Simulation summary

Within r2SCAN shifted to the HSE06 gap, monazite-type VPrO4 (remark: 4f levels left out) is found to have a direct absorption edge (α = 1 μm⁻¹) of 5.18 eV, a calculated energy difference ΔE (absorption onset minus band gap) of 0.09 eV, a direct absorption edge (α = 10 μm⁻¹) of 5.43 eV, an α_direct at λ = 589 nm of 0.00 per μm and a limiting efficiency of a 0.5-micrometre-thick solar cell based on the direct absorption spectrum of 0.0 %. cubic LiScPdIn intermetallic [F-43m] was studied in r2SCAN, where its formation energy from the elements equals -0.68 eV atom⁻¹.